First-principles data

At the DFT (r2SCAN) level, Mg on Hf's site next to Mg on Hf's site in HfO2 (Pca21) (in its lowest form at each charge) (remark: not checked against measurements) shows a lowest principal value of the elastic dipole (positive if it expands the crystal) (charge -2, Fermi level at the valence band top) of -2.8 eV, a middle principal value of the elastic dipole (positive if it expands the crystal) (charge -2, Fermi level at the valence band top) of 8.9 eV and a highest principal value of the elastic dipole (positive if it expands the crystal) (charge -2, Fermi level at the valence band top) of 13.2 eV. According to DFT (r2SCAN), the complex formed by a P substitutional on C and a vanadium substitutional on Si in 4H-silicon carbide (P63mc, #186) (lowest-energy structure taken separately for each charge) (remark: not checked against measurements) has a lowest principal value of the elastic dipole (positive if it expands the crystal) (charge +2, Fermi level at the valence band top) of -0.2 eV, a middle principal value of the elastic dipole (positive if it expands the crystal) (charge +2, Fermi level at the valence band top) of 25.9 eV and a highest principal value of the elastic dipole (positive if it expands the crystal) (charge +2, Fermi level at the valence band top) of 25.9 eV. According to DFT (r2SCAN), the In–S complex (In_{Ge}–S_{Ge}) in diamond-cubic germanium (Fd-3m, #227) (lowest-energy structure taken separately for each charge) has a lowest principal value of the elastic dipole (positive if it expands the crystal) (charge -1, Fermi level at the valence band top) of 0.5 eV, a middle principal value of the elastic dipole (positive if it expands the crystal) (charge -1, Fermi level at the valence band top) of 3.2 eV and a highest principal value of the elastic dipole (positive if it expands the crystal) (charge -1, Fermi level at the valence band top) of 14.4 eV. At the DFT (r2SCAN) level, the Ge–Ta complex (Ge_{Zr}–Ta_{Zr}) in baddeleyite (zirconia) (lowest-energy structure taken separately for each charge) (remark: not checked against measurements) shows a lowest principal value of the elastic dipole (positive if it expands the crystal) (charge -1, Fermi level at the valence band top) of 1.3 eV, a middle principal value of the elastic dipole (positive if it expands the crystal) (charge -1, Fermi level at the valence band top) of 2.9 eV and a highest principal value of the elastic dipole (positive if it expands the crystal) (charge -1, Fermi level at the valence band top) of 8.9 eV. At the hybrid DFT (HSE06) level, N at an interstitial site (N_{i}) in zircon (ZrSiO4) (minimum-energy geometry along the jump path) (remark: a rival form or path lies close; not checked against measurements) shows a lowest principal value of the elastic dipole (positive if it expands the crystal) (charge -3, Fermi level at the valence band top) of 5.1 eV, a middle principal value of the elastic dipole (positive if it expands the crystal) (charge -3, Fermi level at the valence band top) of 7.5 eV and a highest principal value of the elastic dipole (positive if it expands the crystal) (charge -3, Fermi level at the valence band top) of 19.7 eV. At the DFT (r2SCAN) level, the Be–H complex (Be_{Ga}–H_{i}) in zinc-blende gallium antimonide (lowest-energy structure taken separately for each charge) (remark: not checked against measurements) shows a lowest principal value of the elastic dipole (positive if it expands the crystal) (charge 0) of -1.3 eV, a middle principal value of the elastic dipole (positive if it expands the crystal) (charge 0) of -1.3 eV and a highest principal value of the elastic dipole (positive if it expands the crystal) (charge 0) of 0.8 eV. According to hybrid DFT (HSE06), the Be–C complex (Be_{Al}–C_{N}) in wurtzite aluminum nitride (P63mc, #186) (lowest-energy structure taken separately for each charge) (remark: the pair may not be bound; not checked against measurements) has a lowest principal value of the elastic dipole (positive if it expands the crystal) (charge -2, Fermi level at the valence band top) of -11.9 eV, a middle principal value of the elastic dipole (positive if it expands the crystal) (charge -2, Fermi level at the valence band top) of 9.2 eV and a highest principal value of the elastic dipole (positive if it expands the crystal) (charge -2, Fermi level at the valence band top) of 9.5 eV. At the DFT (r2SCAN) level, S on Si's site next to Sn on Si's site in diamond cubic Si (Fd-3m) (in its lowest form at each charge) shows a lowest principal value of the elastic dipole (positive if it expands the crystal) (charge 0) of 3.3 eV, a middle principal value of the elastic dipole (positive if it expands the crystal) (charge 0) of 7.2 eV and a highest principal value of the elastic dipole (positive if it expands the crystal) (charge 0) of 7.2 eV.